HSE gives the (11-20) surface of Zr2ZnN in R-3m (9.8 Å film) a workfunction of 3.2 eV.
HSE predicts that the V_Th^0 defect in CoThSb in F-43m, No. 216 (48-atom cell) has a calculated HOMO-LUMO energy gap ΔEHL of 0.476 eV, a total magnetic moment per cell of 4 Bohr magnetons and a highest spin moment of any atom of 1.461 Bohr magnetons.